Calculated properties

## C2 Co3 O10 Se2 (#12)
r2SCAN+U results
carbon electric field gradient (V_zz): 3.45 ×10²¹ V/m²
carbon electric field gradient (EFG) asymmetry parameter: 0.32
selenium electric field gradient (V_zz): -35.1 ×10²¹ V/m²
selenium electric field gradient (EFG) asymmetry parameter: 0.01

## SrGeSeO6 (P-31c)
r2SCAN meta-GGA results
strontium electric field gradient (V_zz): -7.99 ×10²¹ V/m²
strontium electric field gradient (EFG) asymmetry parameter: 0.00
Sr quadrupolar coupling constant C_Q (absolute value): 58.9 MHz
highest-frequency Sr NQR line: 9.82 MHz
germanium electric field gradient (V_zz): 1.78 ×10²¹ V/m²
germanium electric field gradient (EFG) asymmetry parameter: 0.00

## Fe1 Na2 O8 P2 Zn1 (#14)
r2SCAN+U results
sodium electric field gradient (V_zz): -0.99 ×10²¹ V/m²
sodium electric field gradient (EFG) asymmetry parameter: 0.92
Na quadrupolar coupling constant C_Q (absolute value): 2.49 MHz
highest-frequency Na NQR line: 1.41 MHz
zinc electric field gradient (V_zz): -8.48 ×10²¹ V/m²
zinc electric field gradient (EFG) asymmetry parameter: 0.91

## Ca3IrGa3Ge2 (P-62m)
r2SCAN meta-GGA results
calcium electric field gradient (V_zz): -0.78 ×10²¹ V/m²
calcium electric field gradient (EFG) asymmetry parameter: 0.03
Ca quadrupolar coupling constant C_Q (absolute value): 0.767 MHz
highest-frequency Ca NQR line: 0.164 MHz
gallium electric field gradient (V_zz): -7.41 ×10²¹ V/m²
gallium electric field gradient (EFG) asymmetry parameter: 0.36